Computed values

With HSE06, we obtain for La4BiAs2Te [P2/m] a volume of 32.1 Å³/atom.
Calculations on the C54 TiGe2(110) surface (slab thickness = 8.6 Å) with HSE12 yield a calculated band gap of 0.00 eV. In the lab, bulk TiGe2 (Fddd) shows a band gap of 0 eV (metallic, no gap).
Calculations on Ni2V2O7 [C2/c] with PBEsol (remark: not the ground state) yield a transverse speed of sound in a polycrystal of 2.884 km/s and an elastic Debye temperature of 412.8 K.
Calculations on Mn4CoNiAl2 [P-4m2] with HSE06 (remark: doubtful) yield a net magnetic moment of 0.38 μB/atom.
With SCAN+rVV10, we obtain for a neutral Se vacancy (site 4 of 7) in Cs3SnPSe7 [P-1] (24-atom cell, from the pure elements) (remark: doubtful: it includes the strain energy of another functional's geometry) a formation energy of 0.83 eV.
With LDA, we obtain for Li4CuNCl2 [Immm] a volume of 14.6 Å³/atom.
Calculations on the (100) surface of Cu2InAlTe4 [I-4] (15.2 Å film) with PBEsol+D3(BJ) yield an electron affinity of 3.68 eV.
Calculations on Ag5Sn [C2/m] with TPSS yield a density of states within about 0.4 eV of the Fermi level of 0.267 states/eV per atom.
With HISS, we obtain for the MgLaPd(10-10) surface [P-62m] (slab thickness = 13.2 Å) a work function of 2.71 eV.
With PBEsol, we obtain for the Sc3CuZn3Si2(10-10) surface [P-62m] (slab thickness = 5.5 Å) a surface energy of 1.84 J/m2.
Calculations on In2HfSiO7 [Cm] with LDA (remark: doubtful) yield a hole mass (harmonic mean over directions) of 2.929 m_e.
Calculations on the CaLa2Pt2(100) surface [P4/mbm] (slab thickness = 7.9 Å) with HISS+SOC (remark: doubtful: it includes the strain energy of another functional's geometry) yield a surface energy of 0.70 J/m2.